Simulation summary

Ba2IrCuO6 (I4/m), +2% biaxial strain in the (100) plane / HSE06 hybrid DFT (remark: doubtful) / net moment 0.20 μB per atom
Ca2NiO3F (P4/nmm), on the lattice of Sr2NiO3F / DFT-LDA / net moment 0.14 μB per atom
VCsSb (P4/nmm) / DFT-LDA / net moment 0.00 μB per atom
Pt10Mn2AsP (I4/mmm), in the ferromagnetic phase / r2SCAN meta-GGA / net moment 0.68 μB per atom
CrCuTe2 (R-3m), at a pressure of 4 GPa / GGA-PBEsol / net moment 0.67 μB per atom
Mg3Au4Mn (I4/mmm) / LDA (VWN) / net moment 0.49 μB per atom
Am2O2BrCl (P4mm), +2% biaxial strain in the (100) plane / HSE06 hybrid DFT / net moment 2.00 μB per atom
Cu2Rh5Mn (I4/mmm), +1.6% biaxial strain in (100), no Poisson relaxation / HSE06 hybrid DFT / net moment 0.39 μB per atom
TiVO4 (I-4m2), on the lattice of TiNbO4 / GGA-PBEsol / net moment 0.17 μB per atom
NiCo5ZrGe6 (Cmm2), biaxially strained by +1% in the (010) plane / r2SCAN meta-GGA / net moment 0.29 μB per atom
MnNaKH6 (P4_2/mmc) / AM05 / net moment 0.33 μB per atom
NiPd2CoFe4 (P4/mmm) / PBEsol+SOC / net moment 1.69 μB per atom
GdSCl (P4/nmm) / TASK / net moment 2.33 μB per atom
HfVS4 (I-4), collinear AFM, moments changing sign from one (101) plane to the next / HSE12s / net moment 0.00 μB per atom
FeCuBa2O3S (P4/nmm) / mBEEF / net moment 0.62 μB per atom
HfTi5CrN7 (R3m) / GGA-PBEsol / net moment 0.15 μB per atom
layered CrLiO2, in the ferromagnetic phase / PBEsol+U / net moment 0.75 μB per atom
Mn3CoFe2 (P2/m) / HSE06 hybrid DFT / net moment 0.00 μB per atom
Pt4RhFe (Amm2), in the unit cell of FeRhNi4 / SCAN / net moment 0.67 μB per atom
Ba3SrFe2Se9 (P3m1) / HSE06 hybrid DFT (remark: not the ground state) / net moment 0.00 μB per atom
Co6Mn5Ge (Immm), -2% axial strain in the [001] direction / r2SCAN meta-GGA / net moment 1.75 μB per atom
PuCs2O2Cl4 (C2/m) / GGA-PBEsol / net moment 0.22 μB per atom
PdCo5 (P4/mmm) / GGA-PBEsol / net moment 1.42 μB per atom
Ti4EuBa3O10 (I4/mmm) / r2SCAN+SOC / net moment 0.34 μB per atom